According to transition-state theory on r2SCAN+rVV10, the reaction [C5H7O2]* + MoO2Br2 → Br* + [C5H7O2]MoO2Br at a full inhibitor layer of acetylacetone (enol) (bound by Hacac + NH2* → C5H7O2* + NH3; 3.4 per nm²) on a-Si₃N₄ surface bearing 4.3 NH₂ groups and 4.3 NH groups per nm² (lateral cell area 1.16 nm², under 10 Pa of gas) (remark: not checked against measurements; a higher saddle may lie on the way; its edge-sharing tetrahedra may be unusually reactive; one patch of a glass that a learned potential made; the slab has a lower form; with estimated vibrations) has a log10 A (s⁻¹), reaction from the adsorbed state, 400 °C of 13.2 and a log10 of the forward rate constant from the adsorbed state (s⁻¹) at 400 °C of -13.3.
According to transition-state theory on r2SCAN+rVV10, the reaction O-H* + Ru(PhEt)(Et-chd) → O-Ru(PhEt)(Et-chd·H)* (Ru(PhEt)(Et-chd) = (1-ethyl-1,4-cyclohexadiene)(ethylbenzene)ruthenium) at a full inhibitor layer of bis(dimethylamino)dimethylsilane (bound by SiMe2(NMe2)2 + H* → SiC4H12N* + C2H7N; 2.1 per nm²) on amorphous SiO₂ with 4.1 OH/nm² (lateral cell area 1.45 nm², under 10 Pa of gas) (remark: not checked against measurements; a structure isn't fully relaxed; from a constrained structure, not a true saddle; includes a rearrangement of the surface; one patch of a glass that a learned potential made; the slab has a lower form; with estimated vibrations) has a log10 A (s⁻¹), reaction from the adsorbed state, 250 °C of 13.0 and a log10 of the forward rate constant from the adsorbed state (s⁻¹) at 250 °C of -24.7.
At the transition-state theory on r2SCAN+rVV10 level, the reaction HfCp(NMe2)3 → Hf(C5H5)(NMe2)2* + NMe2* (HfCp(NMe2)3 = (cyclopentadienyl)tris(dimethylamido)hafnium) at a full inhibitor layer of ethanol (bound by EtOH → C2H5O* + ½ H2; 5.7 per nm²) on Ru(0001) (clean surface) (lateral cell area 1.57 nm², under 10 Pa of gas) (remark: not checked against measurements; an unconfirmed saddle; includes a rearrangement of the surface; the inhibitors move aside, over an unknown barrier; with estimated vibrations) shows a log10 A (s⁻¹), reaction from the adsorbed state, 250 °C of 8.4 and a log10 of the forward rate constant from the adsorbed state (s⁻¹) at 250 °C of -8.3.
According to transition-state theory on r2SCAN+rVV10, the reaction [CHO2]* + HfCl4 → Cl* + [CHO2]HfCl3* at a full inhibitor layer of HCOOH (bound by HCOOH → CHO2* + ½ H2; 7.4 per nm²) on W(110) (clean surface) (lateral cell area 1.48 nm², under 10 Pa of gas) (remark: not checked against measurements; from a constrained structure, not a true saddle; with estimated vibrations) has a log10 A (s⁻¹), reaction from the adsorbed state, 250 °C of 13.1 and a log10 of the forward rate constant from the adsorbed state (s⁻¹) at 250 °C of -7.9.
At the transition-state theory on r2SCAN+rVV10 level, the reaction MoO2Cl2 → MoOCl2* + O* at a full inhibitor layer of butanal (bound by butanal → C4H7O* + ½ H2; 5.9 per nm²) on Mo(110) (clean surface) (lateral cell area 1.54 nm², under 10 Pa of gas) (remark: not checked against measurements; from a constrained structure, not a true saddle; the adsorbed precursor is ionized, so this holds only at about one per cell; the rate leaves out the wait in a deeper state, so may be far too fast; the top may be a constrained point on the way into the layer; with estimated vibrations) shows a log10 A (s⁻¹), reaction from the adsorbed state, 400 °C of 11.8 and a log10 of the forward rate constant from the adsorbed state (s⁻¹) at 400 °C of 2.6.
According to transition-state theory on r2SCAN+rVV10, the reaction O-H* + MoO2Br2 → O-MoO2Br* + HBr at a full inhibitor layer of (dimethylamino)trimethylsilane (bound by SiMe3(NMe2) + H* → SiC3H9* + C2H7N; 2.7 per nm²) on amorphous Al2O3 with 7.2 OH per nm² (1.11 nm² cell, gas at 10 Pa) (remark: not checked against measurements; one patch of a glass that a learned potential made; the slab has a lower form; with estimated vibrations) has a log10 A (s⁻¹), reaction from the adsorbed state, 400 °C of 13.2.
At the transition-state theory on r2SCAN+rVV10 level, the reaction Ru(dmbd)(CO)3 → Ru(CO)3* + dmbd* (Ru(dmbd)(CO)3 = tricarbonyl(2,3-dimethylbutadiene)ruthenium) at a full inhibitor layer of acetylacetone (enol) (bound by Hacac → C5H7O2* + ½ H2; 3.4 per nm²) on clean TiN (100) facet (lateral cell area 1.78 nm², under 10 Pa of gas) (remark: not checked against measurements; from a constrained structure, not a true saddle; its electronic state is in doubt; with estimated vibrations) shows a log10 A (s⁻¹), reaction from the adsorbed state, 250 °C of 11.1 and a log10 of the forward rate constant from the adsorbed state (s⁻¹) at 250 °C of -48.4.
At the transition-state theory on r2SCAN+rVV10 level, the reaction O-[C4H12NSi]* + HfI4 → O-HfI3* + [C4H12NSi]I at a full inhibitor layer of bis(dimethylamino)dimethylsilane (bound by SiMe2(NMe2)2 + H* → SiC4H12N* + C2H7N; 1.7 per nm²), less one molecule per cell, on amorphous HfO2 with 6.7 OH per nm² (1.19 nm² cell, gas at 10 Pa) (remark: not checked against measurements; one patch of a glass that a learned potential made; with estimated vibrations) shows a log10 A (s⁻¹), reaction from the adsorbed state, 250 °C of 13.1 and a log10 of the forward rate constant from the adsorbed state (s⁻¹) at 250 °C of -1.6.